DFT results

| formula | symmetry | case | theory | remark | result |
|---|---|---|---|---|---|
| SnGe4C | I-4m2 | at p = 3 GPa | WC | - | D(E) averaged from about 0.2 eV below to about 0.2 eV above E_F 0.245 states/eV per atom |
| Ta4N3 | I4/mmm | +2.4% axial strain in the [001] direction | TM | - | D(E) averaged from about 0.2 eV below to about 0.2 eV above E_F 0.298 states/eV per atom |
| SmIrPt | Imma | - | PBEsol | - | D(E) averaged from about 0.2 eV below to about 0.2 eV above E_F 3.707 states/eV per atom; spin polarisation near the Fermi level 88.52 %; largest atomic spin magnetic moment 5.545 Bohr magnetons |
| VP | P63/mmc | wurtzite starting geometry | LDA | - | D(E) averaged from about 0.2 eV below to about 0.2 eV above E_F 0.809 states/eV per atom; average Fermi velocity 2.121 10⁵ m/s |
| HfAu2 | I4/mmm | at the lattice parameters of TiAu2 | PBEsol | - | D(E) averaged from about 0.2 eV below to about 0.2 eV above E_F 0.411 states/eV per atom; average Fermi velocity 2.997 10⁵ m/s |
| B2 TiCo | Pm-3m | +1% (110) biaxial strain | PBEsol | - | D(E) averaged from about 0.2 eV below to about 0.2 eV above E_F 1.054 states/eV per atom; average Fermi velocity 3.169 10⁵ m/s; spin polarisation near the Fermi level 20.29 %; largest atomic spin magnetic moment 0.843 Bohr magnetons; E_strain 2.102 meV atom⁻¹; mean in-plane normal stress in the tension-positive convention 2.668 GPa |
| Zr3NiO | Cmcm | +1% (001) biaxial strain | PBEsol | - | D(E) averaged from about 0.2 eV below to about 0.2 eV above E_F 0.693 states/eV per atom; E_strain 3.065 meV atom⁻¹; mean in-plane normal stress in the tension-positive convention 3.062 GPa |
| TiTaWAl | Pmmm | - | LDA | - | D(E) averaged from about 0.2 eV below to about 0.2 eV above E_F 0.817 states/eV per atom; average Fermi velocity 3.432 10⁵ m/s |
| YTi2Fe3 | P4/mmm | - | r²SCAN | - | D(E) averaged from about 0.2 eV below to about 0.2 eV above E_F 0.443 states/eV per atom |
| LaInO | P4/nmm | - | PBEsol | doubtful | D(E) averaged from about 0.2 eV below to about 0.2 eV above E_F 0.482 states/eV per atom |
| Y3B2 | R-3m | - | HSE06+D3(BJ) | - | D(E) averaged from about 0.2 eV below to about 0.2 eV above E_F 0.750 states/eV per atom |
| Ti2Ru3Al | P4/mmm | +3.6% (001) biaxial strain | r²SCAN+SOC | - | D(E) averaged from about 0.2 eV below to about 0.2 eV above E_F 0.456 states/eV per atom; E_strain 49.17 meV atom⁻¹; mean in-plane normal stress in the tension-positive convention 14.79 GPa |
| IrGe | P213 | at the lattice parameters of CoGe | PBEsol | - | D(E) averaged from about 0.2 eV below to about 0.2 eV above E_F 0.101 states/eV per atom |
| YPd2Ge2 | I4/mmm | +1% uniaxial strain along [100], other dimensions held | HSE06 | - | D(E) averaged from about 0.2 eV below to about 0.2 eV above E_F 0.364 states/eV per atom; E_strain 0.991 meV atom⁻¹; axial stress under uniaxial loading (tensile positive) 1.827 GPa |
| Ta2NbSi2C5 | P3m1 | - | r²SCAN | - | D(E) averaged from about 0.2 eV below to about 0.2 eV above E_F 0.383 states/eV per atom |
| MnFeTe2 | P-4m2 | - | vdW-DF-cx | - | D(E) averaged from about 0.2 eV below to about 0.2 eV above E_F 0.528 states/eV per atom; average Fermi velocity 3.695 10⁵ m/s; spin polarisation near the Fermi level 26.97 %; largest atomic spin magnetic moment 2.161 Bohr magnetons |
| Sn2Si3C3 | Pm | +1% equibiaxial strain in (100), other strain components zero | rSCAN | - | D(E) averaged from about 0.2 eV below to about 0.2 eV above E_F 0.175 states/eV per atom |
| CaAgCuSi2 | I-4m2 | at p = 3 GPa | r²SCAN | - | D(E) averaged from about 0.2 eV below to about 0.2 eV above E_F 0.262 states/eV per atom |
| ZrReS2Te2 | P3m1 | - | LDA | - | D(E) averaged from about 0.2 eV below to about 0.2 eV above E_F 0.736 states/eV per atom |
| Pd2In3 | P-3m1 | -1.2% axial strain in the [0001] direction | TM | - | D(E) averaged from about 0.2 eV below to about 0.2 eV above E_F 0.297 states/eV per atom; E_strain 1.787 meV atom⁻¹; axial stress under uniaxial loading (tensile positive) -1.774 GPa |
| SrPdCd | P-6m2 | - | WC | - | D(E) averaged from about 0.2 eV below to about 0.2 eV above E_F 0.452 states/eV per atom |
| Co4Ti3Ni | Im-3m | - | r²SCAN+rVV10 | - | D(E) averaged from about 0.2 eV below to about 0.2 eV above E_F 0.786 states/eV per atom; spin polarisation near the Fermi level 6.64 %; largest atomic spin magnetic moment 1.187 Bohr magnetons |
| Ti2AlN MAX phase | - | +1% axial strain in the [1-100] direction | HISS | - | D(E) averaged from about 0.2 eV below to about 0.2 eV above E_F 0.338 states/eV per atom; E_strain 1.407 meV atom⁻¹; axial stress under uniaxial loading (tensile positive) 3.482 GPa |
| Ni2CuSn | I-4m2 | - | LDA (VWN) | - | D(E) averaged from about 0.2 eV below to about 0.2 eV above E_F 0.598 states/eV per atom; average Fermi velocity 5.336 10⁵ m/s |